DFT results

DFT-LDA gives a freestanding sheet of lead bromide PbBr₂ an electron affinity of 4.47 eV.
HSEsol predicts that the calcium zinc oxide CaZn₃O₄ in No. 6 has a calculated E_g of 2.79 eV.
GGA-PBEsol predicts that the scandium gallium nitride Sc₅GaN₆ in No. 187 has a volumetric mass density of 4.093 g/cc, an average distance from each atom to its closest neighbor of 2.108 Å, a length of lattice vector a of 3.652 Å, a c-axis lattice parameter of 13.30 Å and a mean distance d_avg of the 4 nearest atoms from the Sc site of 2.131 Å.
GGA-PBE predicts that ordered Cd₀.₅Mg₀.₅S₀.₇₅Te₀.₂₅ in No. 156 has a bulk modulus B of 47 GPa.